First-principles data

the gas-phase dissociative electron attachment e⁻ + SnMe(OH)2 → Sn(OH)2 + CH3⁻; ωB97M-V//ωB97X-D3(BJ) (remark: not checked against measurements); thermodynamic threshold (T = 0 K) 0.74 eV
alpha-Ga$_2$O$_3$, phosphorus interstitial (P$_{\mathrm{i}}$); DD-RSH-CAM; nearest-neighbour P–O distance, charge state +5 1.69 Å; nearest-neighbour P–O distance, charge state +3 1.57 Å; nearest-neighbour P–O distance, charge state +1 1.75 Å; nearest-neighbour P–O distance, charge state -1 1.56 Å
amorphous InGaZnO$_4$ cooled from the melt at 3 K/ps, Zn atom (bonded to 4 O; 3.24 Å from the defect) at interstitial H (charge +1; as a hydroxyl; nearest metals Ga at 2.3 Å, Ga at 2.7 Å, In at 2.8 Å, Zn at 2.9 Å and In at 3.0 Å); HSE06 on r²SCAN geometries (remark: such values missed their lab check; a learned potential made the glass; includes a lasting rearrangement of the glass); QCC C_Q for Zn-67 37.8 MHz
gas-phase reaction Ta(NtBu)H(NEt2)2 → Ta(NtBu)(NEt2) + HNEt2; PBE0-D3(BJ) (remark: not checked against measurements; the saddle lies below the separated products); enthalpy of activation, ΔH‡, at T = 298 K for one step 238.8 kJ mol⁻¹; Δ‡S (one step, 298 K, 1 bar) -1 J/(mol K)
amorphous SiO2 between Pt(111) electrodes, O atom (bonded to 1 Si at 1.59 Å and 1 Pt at 2.00 Å with an angle of 132°; 1.8 Å into the amorphous SiO2 from the electrode's outer plane) in a stack; r²SCAN ΔSCF (remark: atoms' shifts narrowly missed their lab check; one small model of the interface; the stack has a lower, rebuilt form; the oxide's binding energies are probably too high); E$_B$(O 1s) relative to E$_F$, calibrated to one measured peak 529.41 eV
tetragonal (P4mm) PbTiO$_3$(001) sandwiched between short-circuited Pt(001) electrodes, 17-cation-layer film, PbO termination, biaxial epitaxial strain of -1%, fcc-Pt strained to the film lattice, abrupt monodomain model; LDA on r²SCAN+rVV10 geometries (remark: the same calculation in HSE06 missed its lab check); n-type Schottky barrier with polarisation pointing away from the interface 1.12 eV; electron barrier height for polarization directed toward the interface 0.71 eV; hole SBH at the interface on the tail side of the polarization vector 0.52 eV; depth of the valence-band maximum below the electrode Fermi level (P toward the interface) 0.93 eV
amorphous In-Ga-Zn oxide (In:Ga:Zn = 5:1:3), O atom (bonded to 3 In and 1 Zn; 2.56 Å from the defect) at an O vacancy (charge +2; the missing O was bonded to 3 In and 1 Ga; nearest metals In at 2.3 Å, In at 2.3 Å, Ga at 2.5 Å, In at 2.6 Å and In at 3.4 Å); r2SCAN (remark: such values missed their lab check; a learned potential made the glass); ¹⁷O quadrupole coupling C_Q (eQV_zz/h) 3.73 MHz; asymmetry parameter η of the electric field gradient tensor 0.63
isolated neutral Cr–Kr atom pair, pair energy minus the sum of the isolated-atom energies, lowest state found; scalar-relativistic CCSD(T) (remark: not checked against measurements); interaction energy at a separation of 3 Å 0.091 eV
clean ruthenium (0001) surface, (cyclopentadienyl)tris(dimethylamido)hafnium adsorbed on a full inhibitor layer of benzenethiol (bound by PhSH → C6H5* + S* + ½ H2; 1.9 per nm²), less one molecule per cell,, 1.57 nm² periodic slab model; r²SCAN+rVV10 (remark: not checked against measurements); adsorption energy of the intact molecule, negative when bound -2.17 eV
transfer of (CH$_3$)$_3$CN from adsorbed Mo((CH$_3$)$_3$CN) onto the Si-terminated Mo$_5$Si$_3$(110) surface leaving Mo as an adatom; harmonic transition-state theory on rev-vdW-DF2 (remark: this method missed its lab check on barriers; the saddle has no imaginary mode on a rigid slab); log10 of the forward rate coefficient in s⁻¹ at 200 °C -2.7; log10 of the forward rate coefficient in s⁻¹ at 300 °C -0.1; log10 of the forward rate coefficient in s⁻¹ at 400 °C 1.8; log₁₀(k_−1/s⁻¹), reverse step, per site with θ = 1 for each reacting adsorbate, T = 300 °C 3.7
monolayer In$_2$Se$_3$ with the α-In$_2$Se$_3$-type structure, at +1% biaxial strain, uniform polarization reversal at fixed lattice, starting with the fourfold metal below and sixfold above, s is the path length over all atoms; r²SCAN+rVV10 (remark: not checked against measurements); voltage of the top-side vacuum with respect to the bottom-side vacuum at a path length s of 0.27 Å -1.33 V; voltage of the top-side vacuum with respect to the bottom-side vacuum at a path length s of 0.55 Å -1.30 V; voltage of the top-side vacuum with respect to the bottom-side vacuum at a path length s of 0.83 Å -1.23 V; voltage of the top-side vacuum with respect to the bottom-side vacuum at a path length s of 1.05 Å -1.15 V; voltage of the top-side vacuum with respect to the bottom-side vacuum at a path length s of 1.31 Å -1.03 V; voltage of the top-side vacuum with respect to the bottom-side vacuum at a path length s of 1.58 Å -0.87 V
gaseous CrBr; PBE0-D3(BJ); electric dipole moment 5.38 D; HOMO eigenvalue -6.12 eV; theoretical HOMO–LUMO gap 3.36 eV; ZPE 1.8 kJ mol⁻¹; standard molar entropy at 298 K 263 J/(mol K); calculated harmonic wavenumber of the strongest IR absorption band 300 1/cm
the reaction 3 PtSi(s) + Pt(CH3)2(CO)2(g) → 2 Pt2Si(s) + SiO2(s) + 5/2 C(s) + 3/2 CH4(g); r²SCAN+rVV10//rev-vdW-DF2 (remark: this method missed its lab check, putting depositions too far uphill); ΔE$_{rxn}$ (electronic) -8.69 eV; reaction Gibbs energy at 200 °C with all gaseous species at partial pressures of 1 bar -8.19 eV; reaction Gibbs energy at 300 °C with all gaseous species at partial pressures of 1 bar -8.09 eV; reaction Gibbs energy at 400 °C with all gaseous species at partial pressures of 1 bar -7.99 eV
Si-Si bond-breaking attack of OH⁻(aq) on the Si(SiH$_3$)$_2$F-SiH$_3$ cluster model of silicon, 3 additional explicit waters, etchant concentration 1 mol/L, associative mechanism, alternative to the lowest-energy path located; r²SCAN-D4/SMD//B3LYP-D4 (remark: this method missed its lab check); activation free energy at 25 °C (largest rise from the reactants or any earlier minimum) 29.3 kJ mol⁻¹
Nb in Im-3m, free-standing 1.73 nm diameter [111] nanowire, 37 atoms per repeat, 300 K, current along the wire; PBEsol on rescaled r²SCAN geometries (remark: not checked against measurements; functionals differ widely on its moments; its moments gain little, and may vanish with more k-points; the k-mesh may miscount a channel); conductance in the ballistic limit (Fermi energy shifted by -0.2 eV) 28.2 G₀; conductance in the ballistic limit (Fermi energy shifted by -0.1 eV) 23.8 G₀; conductance in the ballistic limit (Fermi energy shifted by +0.1 eV) 26.1 G₀; conductance in the ballistic limit (Fermi energy shifted by +0.2 eV) 24.3 G₀
AlN in P6$_3$mc, wurtzite-type, sheared along [1$\bar{1}$00] on (0001) with the remaining stresses relaxed to zero; PBEsol; Cauchy shear stress at 21% shear strain 17.4 GPa; Cauchy shear stress at 24.5% shear strain 18.5 GPa; Cauchy shear stress at 28% shear strain 18.9 GPa; Cauchy shear stress at 31.5% shear strain 18.5 GPa